Simulation summary

PBE predicts that NaNd(CO3)2 (Pmc21) has a volume of 11.9 Å³/atom.
r2SCAN predicts that tetragonal RhYSi (No. 129) has a volume of 18.8 Å³/atom.